- aqueous cleavage of the Ge-H bond of GeH(GeH3)2-H (a cluster model of germanium) by water (helped by ethylenediamine), 3 additional explicit water molecules, 1 M etchant, direct pathway without an adduct, not the lowest path found: PBE0-D3(BJ)/SMD//B3LYP-D4 (remark: this method missed its lab check; ωB97M-V's barriers for Ge and SiGe are far above those from measured etch rates) ΔG‡ at 25 °C (maximum rise in G from the reactants or any prior minimum) 148.9 kJ/mol
- aqueous cleavage of the Si-H bond of Si(SiH3)(NH2)(OH)-H (a cluster model of silicon with nitrogen) by water, +3 explicit H2O, pure H2O, associative: r2SCAN-D4/SMD//B3LYP-D4 (remark: this method missed its lab check; probably overstates the barrier, as another protonated group would leave first) ΔG‡ at 25 °C (maximum rise in G from the reactants or any prior minimum) 64.0 kJ/mol, log10(k_Eyring/s⁻¹) per bond at 25 °C in pure water 1.6
- the aqueous cleavage of the Si-O bond of Si((CH2)3NH2)(OH)2-OSiH3 (a cluster model of a low-k film or a silane's monolayer) by OH⁻, 3 further explicit waters, etchant at 1 mol/L, associative path: ωB97M-V/SMD//B3LYP-D4 (remark: this method missed its lab check) ΔG‡ at 25 °C (maximum rise in G from the reactants or any prior minimum) 59.1 kJ/mol, common logarithm of the transition-state theory (TST) rate per bond per second in 1 molar etchant at 25 °C 2.4, dilute-limit log k at 25 °C (k = second-order Eyring rate constant per bond in M⁻¹ s⁻¹) 3.5
- aqueous cleavage of the Si-O bond of Si(SiH3)3-OH (a cluster model of silicon) by HF2⁻, plus 3 explicit H2O, etchant conc. 1 M, proceeding associatively: PBE0-D3(BJ)/SMD//B3LYP-D4 (remark: this method missed its lab check) ΔG‡ at 25 °C (maximum rise in G from the reactants or any prior minimum) 59.2 kJ/mol, common logarithm of the transition-state theory (TST) rate per bond per second in 1 molar etchant at 25 °C 2.4